Task: estimate the rigid-ion Morse (force field) result for tetragonal Ba₃Zr₂TiO₉ (barium zirconium titanium oxide) in P4/mmm (ε_[110] = +0.5%, uniaxial).
Answer: strain energy Es 0.269 meV atom⁻¹ and uniaxial stress σ (positive in tension) 1.215 GPa

Q: What does PET-MAD-S 1.6 (machine-learned potential) give for Hf3ZrO8 in Pmm2 (-0.8% biaxial strain in the (100) plane)?
A: The strain energy Es is 1.355 meV atom⁻¹ and the mean biaxial stress (tension positive) is -2.527 GPa.

Q: What does PBEsol give for rutile MgF₂ in P4₂/mnm (-2.4% (001) biaxial strain)?
A: The strain energy Es is 8.613 meV atom⁻¹ and the mean biaxial stress (tension positive) is -4.860 GPa.

Task: estimate the PBEsol result for Au3Ag2In2Bi3 in C2/m (+1.5% shear strain between [100] and [010]).
Answer: strain energy Es 0.379 meV atom⁻¹ and shear stress component 0.308 GPa

Task: estimate the PET-OMAD-S (machine-learned potential) result for rhombohedral Au-In compound AuIn₂ in R3m (ε_[0001] = +0.75%, uniaxial).
Answer: strain energy Es 0.237 meV atom⁻¹ and uniaxial stress σ (positive in tension) 0.440 GPa

Q: What does PBE give for orthorhombic HfGeO₄ in Cmmm (shear strain of +1.8% between the [001] and [100] directions)?
A: The strain energy Es is 1.694 meV atom⁻¹ and the shear stress component is 2.654 GPa.

Q: What does MACE-MPA-0 (machine-learned potential) give for zircon-type ScPO4 in I41/amd (+2% biaxial strain in the (001) plane, other dimensions held)?
A: The strain energy Es is 6.575 meV atom⁻¹ and the mean biaxial stress (tension positive) is 4.521 GPa.

Q: What does CHGNet 0.3.0 (machine-learned potential) give for η-Fe₅Si₃ (+2% biaxial strain in (0001), no Poisson relaxation)?
A: The strain energy Es is 7.978 meV atom⁻¹ and the mean biaxial stress (tension positive) is 5.645 GPa.

Task: estimate the PET-OMat-S (machine-learned potential) result for rhombohedral YLu₂ScO₆ (yttrium lutetium scandium oxide) in R3 (-0.5% (11-20) biaxial strain).
Answer: strain energy Es 0.495 meV atom⁻¹ and mean biaxial stress (tension positive) -1.143 GPa

Task: estimate the PET-MAD-S 1.6 (machine-learned potential) result for cubic perovskite LaAlO₃ (shear strain of +3.38% between the [001] and [110] directions).
Answer: strain energy Es 6.432 meV atom⁻¹ and shear stress component 5.607 GPa

Task: estimate the SCAN result for CuPt-ordered Ga₀.₅Al₀.₅As (+1.2% (0001) biaxial strain).
Answer: strain energy Es 3.337 meV atom⁻¹ and mean biaxial stress (tension positive) 1.997 GPa

Task: estimate the LDA result for 1T-HfSe2 in P-3m1 (+3% biaxial strain in the (0001) plane).
Answer: strain energy Es 16.97 meV atom⁻¹ and mean biaxial stress (tension positive) 4.004 GPa